Simulation summary

Formula, Symmetry, System, Theory, Result
Hf2CSn MAX phase, P63/mmc, +6.75% shear strain between [1-100] and [0001], PBEsol, density of states N(E) averaged over approximately EF ± 0.2 eV 0.384 states/eV per atom; strain energy 24.81 meV/atom; shearing stress (τ) 6.643 GPa
Rb2SrCd2O4, C2/m, -, HSE06, average electron effective mass 0.43 mₑ